DFT results

monoclinic hafnium oxide, complex of a zirconium dopant on a hafnium site and an yttrium dopant on a hafnium site, charge 0, spin 1/2, about C1 symmetry, nucleus: Hf with 7 O at 2.05 to 2.18 Å, 2.16 Å from the atom with the most spin | DFT-HSE06 (remark: the isotropic part lacks core polarization) | ¹⁷⁷Hf HFC principal value Aii (lowest in magnitude) -16.0 MHz | ¹⁷⁷Hf principal hyperfine coupling constant (middle by magnitude) -17.3 MHz | largest-magnitude principal value of the ¹⁷⁷Hf hyperfine tensor -18.7 MHz